Calculated properties

SnHgCu₂Se₃S [Cm] / r2SCAN (remark: without LO-TO splitting) / ω_max(Γ) 307 1/cm